Simulation summary

| compound | case | theory | net spin on all the Mg atoms [electrons] | net spin on all the O atoms [electrons] | net spin on all the P atoms [electrons] |
|---|---|---|---|---|---|
| MgO (magnesia) | P_O defect, q = 0, S = 1/2, approximately D3d symmetry | HSE06 | 0.16 | 0.25 | 0.59 |